DFT results

Calculations on Na<sub>2</sub>SiTeO<sub>6</sub> (R3, rhombohedral) with r2SCAN meta-GGA yield a lowest zone-center optical phonon frequency (negative if imaginary) of 193.9 cm^-1, a mean electronic dielectric constant ε<sub>∞</sub> of 2.975, a polarization-averaged long-wavelength refractive index of 1.725 and an optical birefringence (extraordinary minus ordinary) of -0.190.

With PET-OMAD-S (machine-learned potential), we obtain for NaGaSnO4 (I-4) a lowest zone-center optical phonon frequency (negative if imaginary) of 132.9 cm^-1, an average lattice thermal conductivity at 300 K of 2.818 W/m·K, a κ<sub>L</sub> perpendicular to c at 300 K of 3.095 W/m·K, a c-axis κ<sub>lat</sub> at 300 K of 2.264 W/m·K and an average κ<sub>L</sub> at 300 K (isotopically pure) of 2.828 W/m·K.